Simulation summary

| Crystal | Space group | Functional | Result |
|---|---|---|---|
| SrCu2P2 | I4/mmm | DFT-r2SCAN | signed spin polarisation of the current (majority +, minority −) 0.0 %; smallest principal value of the plasma frequency tensor 2.46 eV; ħω_p (largest principal component) 2.51 eV; ρ × λ 37.8 10⁻¹⁶ Ω m²; ρλ along the best axis 34.7 10⁻¹⁶ Ω m²; resistivity × electron MFP, worst axis 39.6 10⁻¹⁶ Ω m² |
| BaLiSb | P6_3/mmc | an independent-particle absorption spectrum (r²SCAN+rVV10, shifted to G0W0's gap) | optical birefringence at 1064 nm 0.175; 1064 nm refractive index 2.92; calculated absorption onset relative to the band gap 0.22 eV |
| RbSbO2 | C2/c | GW (G0W0@r²SCAN) | calculated band gap 4.14 eV |
| AlSbO4 | Cmmm | DFT-r2SCAN | high-frequency dielectric constant ε_∞ (r2SCAN) 3.64 |